Simulation summary

formula; space group; functional; width of hyperbolic range [eV]; mean interband ε2 from 800 to 2500 nm
Pd5AgP2; Immm, orthorhombic; r²SCAN; 0.00; 37
La4RuIr; Cmmm; r²SCAN; 0.00; 31